Compound; Symmetry; Functional; Result
trigonal LiInMo3O8; P3m1; r2SCAN+U shifted to the HSE06 gap; "refractive index at 589 nm (across c) 3.05; refractive index at 589 nm (along c) 2.33"
K2ReBr5Cl; I4mm; r2SCAN+rVV10 shifted to the HSE06 gap; "refractive index at 589 nm (across c) 2.08; refractive index at 589 nm (along c) 2.03"
monoclinic K3VO3Se; P21/m; r2SCAN shifted to the HSE06 gap; "refractive index at 589 nm (at 46° from c) 1.84; refractive index at 589 nm (along b) 1.85; refractive index at 589 nm (at 31° from a) 2.00"
monoclinic LaMnPoO6; C2/c; r2SCAN+U shifted to the HSE06 gap; "refractive index at 589 nm (at 26° from c) 2.12; refractive index at 589 nm (at 28° from a) 2.19; refractive index at 589 nm (along b) 2.31"
tetragonal Sr2AgCuSe2F2; P-4m2; r2SCAN shifted to the HSE06 gap; "refractive index at 589 nm (across c) 2.52; refractive index at 589 nm (along c) 2.36"
Ag(NH3)CN; Pbcm; r2SCAN+rVV10 shifted to the HSE06 gap; "refractive index at 589 nm (along a) 1.96; refractive index at 589 nm (along b) 2.01; refractive index at 589 nm (along c) 2.05"
Li2MgNpS4; P2/m; r2SCAN shifted to the HSE06 gap; "refractive index at 589 nm (at 40° from c) 2.37; refractive index at 589 nm (at 21° from a) 2.53; refractive index at 589 nm (along b) 2.55"
trigonal PbAl2Ti2O8; P-3; r2SCAN shifted to the HSE06 gap; "refractive index at 589 nm (across c) 1.86; refractive index at 589 nm (along c) 1.91"
monoclinic K6AuH2F3; C2/m; r2SCAN shifted to the HSE06 gap; "refractive index at 589 nm (at 36° from c) 1.71; refractive index at 589 nm (at 50° from a) 1.75; refractive index at 589 nm (along b) 1.84"
monoclinic CsCdGaBr4; P21/m; r2SCAN+rVV10 shifted to the HSE06 gap; "refractive index at 589 nm (along b) 1.97; refractive index at 589 nm (at 52° from a) 2.01; refractive index at 589 nm (at 28° from c) 2.05"
monoclinic InGa2As3; Cc; r2SCAN+rVV10 shifted to the HSE06 gap; "refractive index at 589 nm (at 21° from c) 3.81; refractive index at 589 nm (along b) 3.81; refractive index at 589 nm (at 40° from a) 3.82"
rhombohedral PuI3 (plutonium(III) iodide); R-3; r2SCAN+rVV10 shifted to the HSE06 gap; "refractive index at 589 nm (across c) 2.12; refractive index at 589 nm (along c) 2.03"
K2V3Br8; C2/m; r2SCAN+U+rVV10 shifted to the HSE06 gap; "refractive index at 589 nm (perpendicular to the bc plane) 1.81; refractive index at 589 nm (along c) 1.83; refractive index at 589 nm (along b) 1.83"
C15H17Cl2NO; Cc; r2SCAN+rVV10 shifted to the HSE06 gap; "refractive index at 589 nm (along b) 1.70; refractive index at 589 nm (at 16° from c) 1.73; refractive index at 589 nm (at 14° from a) 1.79"
Sr2TeAt2; P-3m1; r2SCAN+rVV10 shifted to the HSE06 gap; "refractive index at 589 nm (across c) 2.26; refractive index at 589 nm (along c) 2.25"
CoMnCrO4; Imma; r2SCAN+U shifted to the HSE06 gap; "refractive index at 589 nm (along a) 2.40; refractive index at 589 nm (along b) 2.42; refractive index at 589 nm (along c) 2.39"